When the point defect N_O in Al1 O1 Sr3 (space group Pm-3m) (1 in 8) is calculated with MACE-MPA-0 (machine-learned potential), the substitution energy is 4.1 eV.
We ran DFT-r2SCAN on the point defect Cd_Mn in Al1 Co4 Ge1 Mn2 (space group R-3m) (1 in 8) and found that its substitution energy is 2.5 eV.
We ran DFT-r2SCAN on the point defect Ni_Au in Au2 Ba1 Mg2 (space group I4/mmm) (1 in 10) and found that its substitution energy is 1.8 eV.
When the point defect Gd_W in tetragonal BaWO4 (1 in 4) is calculated with DFT-HSE06, the substitution energy is 6.2 eV.
We ran DFT-PBEsol on the point defect Cu_Mo in β-MoSi2 (space group P6222) (1 in 9) and found that its substitution energy is 3.4 eV.
We ran r2SCAN+SOC on Ge substituting for Cu in Cu2Al3 (space group P-3m1) (1 in 12) (remark: doubtful) and found that its substitution energy is 2.0 eV.
We ran AM05 on the point defect Ir_Rh in Ca1 N1 Rh1 (space group P42/mmc) (1 in 8) (remark: doubtful: it includes the strain energy of another functional's geometry) and found that its substitution energy is 0.0 eV.
When the point defect Se_P in Co2 La1 P1 Si1 (space group I4mm) (1 in 5) is calculated with PET-OMat-S (machine-learned potential), the substitution energy is 0.7 eV.
When the point defect Cd_Ag (next to 8 Ag and 4 Sn) in Ag7 Ga2 In2 Sn1 (space group Cmmm) (1 in 14) is calculated with PET-MAD-S 1.6 (machine-learned potential), the substitution energy is 0.0 eV.
We ran PET-MAD-S 1.6 (machine-learned potential) on the point defect In_Ag in Ag1 La4 Mg3 (space group P4/mmm) (1 in 4) and found that its substitution energy is -0.9 eV.
When the point defect S_Te (6-fold site) in Sb8 Te3 (space group C2/m) (1 in 9) is calculated with SevenNet-l3i5 (machine-learned potential) (remark: doubtful: it includes the strain energy of another functional's geometry), the substitution energy is 0.0 eV.
When the point defect As_Ga in chalcopyrite CuGaSe2 (1 in 8) is calculated with DFT (LDA) (remark: doubtful: it includes the strain energy of another functional's geometry), the substitution energy is 2.2 eV.
When the point defect Hf_Mo in Mo2 Nb1 Si6 (space group C222) (1 in 8) is calculated with optB88-vdW (remark: doubtful: it includes the strain energy of another functional's geometry), the substitution energy is -0.4 eV.
We ran GAM on Br substituting for Te (next to 3 Hf) in a sheet of Hf3SnSe6Te2 (1 in 6) (remark: doubtful: it includes the strain energy of another functional's geometry) and found that its substitution energy is -1.4 eV.
We ran SOGGA on the point defect Se_As (next to 2 Al and 2 Ga) in Al1 As4 Ga3 (space group P-4m2) (1 in 16) (remark: doubtful) and found that its substitution energy is 0.3 eV.
When Ga substituting for Mg in Mg2C3 (space group Pnnm) (1 in 12) is calculated with vdW-DF2, the substitution energy is 3.0 eV.
When the point defect Co_Rh in Mn3 N1 Rh1 (space group P-4m2) (1 in 8) is calculated with DFT-PBEsol, the substitution energy is 0.7 eV.
We ran DFT-PBEsol on the point defect Ni_Nb in Au2 Nb1 (space group P6/mmm) (1 in 9) (remark: doubtful) and found that its substitution energy is 1.8 eV.
We ran DFT-r2SCAN on the point defect Hf_V in Mo1 Si1 V2 (space group P42/mmc) (1 in 16) and found that its substitution energy is 1.0 eV.
We ran DFT (LDA) on the point defect Ge_Al in Al1 C1 Y1 (space group Cmcm) (1 in 12) (remark: doubtful: it includes the strain energy of another functional's geometry) and found that its substitution energy is 0.6 eV.
We ran DFT-r2SCAN on the point defect Pb_In in As3 Ga2 In2 P1 (space group Amm2) (1 in 8) (remark: doubtful) and found that its substitution energy is 1.6 eV.
When the point defect W_Al in A15 Mo3Al (1 in 8) is calculated with LAK (remark: doubtful: it includes the strain energy of another functional's geometry), the substitution energy is 1.9 eV.
We ran DFT-r2SCAN on the point defect Nb_Ca in Ca1 Cu1 O2 (space group P4/mmm) (1 in 8) (remark: doubtful) and found that its substitution energy is 0.6 eV.
When Ga substituting for Zn in Zn2AlNO2 (space group Cmc21) (1 in 12) is calculated with SevenNet-l3i5 (machine-learned potential), the substitution energy is 0.5 eV.